Crystal	Functional	Remark	Result
face-centered cubic Al(111) on top of trigonal Sb2Te(0001)	r2SCAN+rVV10	-	W_sep 0.677 J/m2; minimum distance across the interface d_min 2.78 Å; contact potential difference (CPD) -0.228 eV
cubic MgAg(111) on top of rhombohedral KSmS2(0001)	r2SCAN+rVV10	this method failed a lab check: work of separation	W_sep 0.263 J/m2
trigonal HfTe2(0001) on top of hexagonal ZnS(0001)A	r2SCAN+rVV10	this method failed a lab check: work of separation	W_sep 0.218 J/m2
trigonal CaZn2As2(0001) on top of trigonal MgI2(0001)	r2SCAN+rVV10	-	W_sep 0.296 J/m2; minimum distance across the interface d_min 3.19 Å; interface dipole potential step ΔV 0.999 eV
Fm-3m LaN(100) on Fm-3m BaO(100)	r2SCAN+rVV10	-	W_sep 1.37 J/m2; minimum distance across the interface d_min 2.57 Å; interface dipole potential step ΔV 1.19 eV
cubic HfN(100) on top of tetragonal Cs2HgO2(001)	r2SCAN+rVV10	this method failed a lab check: work of separation	W_sep 2.44 J/m2
hexagonal Ti3Se4(10-10) on top of hexagonal Ru(10-11), lattice match 2	r2SCAN+rVV10	-	W_sep 2.49 J/m2; minimum distance across the interface d_min 2.35 Å; contact potential difference (CPD) -1.42 eV
trirutile-type MgTa2O6(100) on top of TiO2(100) [P4_2/mnm]	r2SCAN+rVV10	-	W_sep 2.75 J/m2; minimum distance across the interface d_min 1.91 Å; interface dipole potential step ΔV 0.403 eV
hexagonal WSe2(0001) on top of PbFCl-type NdSF(001)	r2SCAN+rVV10	-	W_sep 0.302 J/m2; minimum distance across the interface d_min 3.64 Å; interface dipole potential step ΔV -0.0349 eV
Fd-3m La2Hf2O7(110) on F-43m YNiBi(110)	r2SCAN+rVV10	-	W_sep 0.928 J/m2; minimum distance across the interface d_min 1.99 Å; interface dipole potential step ΔV -1.70 eV
monoclinic ZnV2O6(10-1) on top of hexagonal MoTe2(0001), lattice match 2	r2SCAN+rVV10	-	W_sep 0.377 J/m2; minimum distance across the interface d_min 3.17 Å; interface dipole potential step ΔV 0.558 eV
Na(110) on TaN(10−11) (ε-TaN structure)	r2SCAN+rVV10	-	W_sep 1.25 J/m2; adhesion work (no more than twice the surface energy of the metal) 0.526 J/m2; wetting angle 0 °; interlayer distance at the interface 1.78 Å
ζ-Fe2N-type W2C(010) on top of tetragonal TeO2(100)	r2SCAN+rVV10	this method failed a lab check: work of separation	W_sep 3.39 J/m2
tetragonal TeO2(100) on top of hexagonal MoSe2(0001), lattice match 2	r2SCAN+rVV10	-	W_sep 0.223 J/m2; minimum distance across the interface d_min 3.39 Å; interface dipole potential step ΔV -0.0430 eV
trigonal Pr2O2S(0001) on top of orthorhombic TaVO5(010)	r2SCAN+rVV10	-	W_sep 1.22 J/m2; minimum distance across the interface d_min 1.78 Å; interface dipole potential step ΔV -1.81 eV
tetragonal TaO2(110) on top of trigonal Pd3P2S8(0001)	r2SCAN+rVV10	this method failed a lab check: work of separation	W_sep 1.22 J/m2